[rev-vdW-DF2] MoCl5 adsorbed on the bare (111) facet of Ir, coverage 0.98 per nm², intact: minimum Mo-Ir distance between adsorbate Mo and surface Ir = 2.50 Å